Computed values

When MoWSe4 (space group No. 187) is calculated with SCAN (remark: doubtful: it includes the strain energy of another functional's geometry), the energy of formation is -0.6 eV/atom.
When Ag7Cu (space group No. 69) is calculated with EAM (force field), the lowest optical phonon at the zone centre (negative if imaginary) is 68.51 cm⁻¹.
We ran MACE-MPA-0 (machine-learned potential) on RbKO6 (space group C2/m) (remark: doubtful: it relaxed to a cell whose proportions differ from the given one's by over 8%; without LO-TO splitting) and found that its top optical phonon is 1259 cm-1.
When GaNH2 (space group No. 156) is calculated with HSE06+D3(BJ), the theoretical smallest direct gap is 4.930 eV.
We ran WC on ZrTi3Si4 (space group Cm) (-1% uniaxial strain along [100]) and found that its theoretical band gap is 0.0 eV.
When Lu2RuNi3 (space group No. 166) is calculated with PET-OMat-S (machine-learned potential) (remark: without LO-TO splitting), the top optical phonon is 277 cm-1.
We ran DFT (PBEsol) on CdZrSeO6 (space group P312) and found that its volume is 12 Å³/atom.
We ran DFT (PBEsol) on NaAuBaTeSe (space group No. 3) (uniaxially strained by -0.8% along [010]) and found that its volume is 32 Å³/atom.
When TaIr2Cu (space group No. 139) (under biaxial strain of -0.8% in the (001) plane) is calculated with PET-MAD-S 1.6 (machine-learned potential), the energy relative to the unstrained cell is 0.895 meV/atom and the mean in-plane stress, positive in tension is -1.147 GPa.
When Sc6CoPtCu4 (space group C2/m) is calculated with DFT (r2SCAN), the energy of formation is -0.5 eV/atom.
We ran HISS on Cu2MnSiSe2Te2 (space group No. 42) and found that its mean electron mass is 0.18 m_e.
We ran DFT (r2SCAN) on CoCu5 (space group P4/mmm) and found that its lowest optical phonon at the zone centre (negative if imaginary) is 89.31 cm⁻¹.